Computed values

At the BEEF-vdW level, VHfS4 [I-4] shows an electronic DOS in a window of about ±0.2 eV centered on the Fermi energy of 0.514 states/eV per atom, a DOS spin polarization near EF of 99.99 % and a maximum spin magnetic moment on a single atom of 0.953 μB.

At the DFT (PBEsol) level, C13H11Br2N2Sb [Cm] (at 4 GPa) (remark: without LO-TO splitting) shows a maximum zone-center phonon frequency (no LO-TO splitting) of 3118 cm-1.

At the vdW-DF-cx level, AgZn2GaO4 [C2] (remark: doubtful: it includes the strain energy of another functional's geometry) shows an E − E(I-42m ordering) of 16.80 meV per atom.

At the HSEsol level, Na2FeBr4 [Cmmm] (spins up-up-down) shows a magnetic moment per atom of 0.19 Bohr magnetons per atom.